Crystal & Space group & Case & Theory & Remark & Result \\
\hline
rhombohedral LaAlO$_3$ & - & Al monovacancy, net spin 2 μB at charge +1 and 1 μB at charge 0, in a metastable form at charge 0 & HISS & the same atoms are lower as another defect; the carrier changes its orbital on the way; from an extrapolated curve; such barriers missed their lab check, and real ones can be far lower & classical capture barrier from the configuration-coordinate curves (electron capture at charge +1) 1.63 eV; classical capture barrier from the configuration-coordinate curves (hole capture at charge 0) 0.01 eV \\
BN & F-43m, #216 & complex formed by a Mg substitutional on B and a N monovacancy, charge +1, spin 1/2, about C3v symmetry, nucleus: B with 3 N at 1.48 to 1.49 Å, with the most spin, mean of 3 alike & DD-PBE0 on HSE06 geometries & - & isotropic ¹¹B hyperfine coupling a 7.30 MHz; axial ¹¹B hyperfine coupling b (A∥ = a + 2b) 10.2 MHz; quadrupole coupling eQVzz/h of ¹¹B 3.42 MHz; net spin on the atom (in its Voronoi cell) 0.166 electrons \\
α-cristobalite SiO$_2$(101) surface with 4.9 single silanol groups per nm² & - & O atom (in Cl2HO3Si; bonded to O and Si) of the adsorbed product of the step O-SiHCl2* + O3 → O-SiCl2(OOOH)* (earlier: SiHCl3 binds at O-H and loses Cl as HCl), coverage 0.61 per nm² & r2SCAN ΔSCF on r2SCAN+rVV10 geometries & not checked against measurements; the product may have lower forms & core-level O 1s binding-energy shift (relative to O bonded to O in gaseous O3) -2.85 eV; initial-state part of the O 1s shift (relative to O bonded to O in gaseous O3) -1.14 eV; final-state (screening) part of the O 1s shift (relative to O bonded to O in gaseous O3) -1.71 eV \\
second transition state in the aqueous cleavage of the Ge-Ge bond of GeH(GeH3)2-GeH3 (a cluster model of germanium) by water (helped by H3PO4) & - & 3 further explicit waters, etchant at 1 mol/L, direct path with no adduct; at this point: H transfer & ωB97M-V/SMD//B3LYP-D4 & - & intrinsic atomic orbital charge on the central Ge 0.52 e; intrinsic atomic orbital charge on the leaving Ge -0.15 e \\
HfO$_2$ & Pca2$_1$, #29 & complex formed by a F substitutional on O and a Ti substitutional on Hf, charge +2, spin 1/2, on the O site with 3 Hf at a mean 2.10 Å, about C1 symmetry, nucleus: Hf with 7 O at 2.02 to 2.33 Å, 2.33 Å from the atom with the most spin & DFT-HSE06 & hardly checked against measurements for such a metal; the electron may be partly the host's own; the isotropic part lacks core polarization & principal ¹⁷⁷Hf hyperfine value (smallest in size) -6.40 MHz; principal ¹⁷⁷Hf hyperfine value (middle in size) -7.32 MHz; principal ¹⁷⁷Hf hyperfine value (largest in size) -7.58 MHz \\
thermal ALD of Mo5Si3 on Si-terminated Mo5Si3(110) from Mo(N(CH3)2)4, then SiH3Cl & - & doses: 10 Pa for 2 s then 100 Pa for 10 s, with 5 s purges & a mean-field microkinetic model on optB88-vdW//rev-vdW-DF2 (worse than guessing on published processes) & this model missed its lab check; growth from the precursor alone may be false; the model has no sink for the precursor's carbon, so any that stays limits growth; saturation is unsure, as dense layers rebuild the surface; no growth of Mo5Si3, with solid SiC favoured; that may be false, as this functional puts deposition too far uphill; the precursor alone deposits more if its residues can form a compound; not yet steady & net Mo growth per cycle (300 °C) 0.14 atoms/nm²; net Si growth per cycle (300 °C) 0.28 atoms/nm² \\
4H-SiC & - & complex formed by a B substitutional on C and a Sc substitutional on Si, 4H polytype, charge -1, spin 1/2, on the hexagonal site of C and the quasi-cubic site of Si, about Cs symmetry, nucleus: Si with 4 C at 1.88 to 1.89 Å, 3.28 Å from the atom with the most spin & DD-PBE0 on HSE06 geometries & the isotropic part lacks core polarization & isotropic ²⁹Si hyperfine coupling a -14.6 MHz; axial ²⁹Si hyperfine coupling b (A∥ = a + 2b) -0.75 MHz \\
process HF + Si(OH)$_3$(Si(GeH$_3$)$_3$) → SiF(OH)$_3$ + SiH(GeH$_3$)$_3$ in the aqueous phase & - & undissociated molecules at 1 mol/L in pure water, no explicit solvent & ωB97M-V/SMD//B3LYP-D4 & checked against only a few measurements; the continuum hydrates HF too weakly & Gibbs energy of reaction at 25 °C -148.9 kJ/mol; electronic energy of reaction -133.2 kJ/mol \\